| Crystal | Symmetry | System | Functional | Result |
|---|---|---|---|---|
| (0001)-oriented Ta5Mo2 surface | R-3m, no. 166 | 19.5 Å thick film | PBEsol | N(E) within ~0.2 eV of EF 1.066 states/eV per atom |
| TiPt8 | - | (100) surface slab, t ≈ 8 Å, outermost Pt atoms replaced with Ni | HSE06 | N(E) within ~0.2 eV of EF 0.418 states/eV per atom; spin polarization near EF -9.13 %; maximum atom-resolved spin moment 1.293 Bohr magnetons |